Computed values

BaAg₄Cu₃F₁₂ [Im3̄, #204] was studied in r²SCAN+U, where its net magnetization equals 0.15 μ_B/atom.
Cu2MgO4 [Fd-3m] was studied in DFT-r2SCAN, where its net magnetization equals 0.57 μ_B/atom.
Within DFT-r2SCAN, Ba₂CoN₂ [I4/mmm, #139] is found to have a net magnetization of 0.00 μ_B/atom.
Zr₆CrAl₂ [P6̄2m, #189] was studied in DFT-r2SCAN, where its net magnetization equals 0.00 μ_B/atom.
Cr2Ti4O11 [P-1] was studied in r²SCAN+U, where its net magnetization equals 0.00 μ_B/atom.
Within r²SCAN+U+rVV10, RbNaFe₂Cl₆ [C2/c, #15] is found to have a net magnetization of 0.00 μ_B/atom.
Gd₃Rh₂Cd₃ [P6̄2m, #189] was studied in DFT-r2SCAN, where its net magnetization equals 2.82 μ_B/atom.
Within DFT-r2SCAN, V6PtGa [Pm-3] is found to have a net magnetization of 0.00 μ_B/atom.
Within r²SCAN+rVV10, Ta₂Te₃S [P6̄m2, #187] is found to have a net magnetization of 0.23 μ_B/atom.
Within DFT-r2SCAN, YSc₃ [P6₃/mmc, #194] is found to have a net magnetization of 0.69 μ_B/atom.
Within DFT-r2SCAN, CaLa₉Y₂ [P4/mmm, #123] is found to have a net magnetization of 0.00 μ_B/atom.
Ba₃Si₂ [Cmmm, #65] was studied in DFT-r2SCAN, where its net magnetization equals 0.00 μ_B/atom.
V₅Mo₄Pd [P4/mmm, #123] was studied in DFT-r2SCAN, where its net magnetization equals 0.15 μ_B/atom.
ZrCrFe [Amm2, #38] was studied in DFT-r2SCAN, where its net magnetization equals 0.30 μ_B/atom.
Within DFT-r2SCAN, CaHf₂F₁₁ [Ibam, #72] is found to have a net magnetization of 0.07 μ_B/atom.
Within DFT-r2SCAN, Sc5Ti5Sn6 [Amm2] is found to have a net magnetization of 0.32 μ_B/atom.
ZnNiTiO₄ [P4₁22, #91] was studied in r²SCAN+U, where its net magnetization equals 0.00 μ_B/atom.
Within r²SCAN+U, Ra₂UZrO₆ [Fm3̄m, #225] is found to have a net magnetization of 0.00 μ_B/atom.
Within DFT-r2SCAN, LiGdPdSn [F4̄3m, #216] is found to have a net magnetization of 0.00 μ_B/atom.
K₂InVCl₆ [P1̄, #2] was studied in r²SCAN+U+rVV10, where its net magnetization equals 0.00 μ_B/atom.
Within r²SCAN+U, Li4NiPd3O8 [C2/m] is found to have a net magnetization of 0.00 μ_B/atom.
Within DFT-r2SCAN, LaTiS₃ [Pnma, #62] is found to have a net magnetization of 0.00 μ_B/atom.
Within r²SCAN+U, Li₃FeP₈O₂₄ [C2, #5] is found to have a net magnetization of 0.19 μ_B/atom.
Within DFT-r2SCAN, Sc3Zr3FeBi2 [P-62m] is found to have a net magnetization of 0.13 μ_B/atom.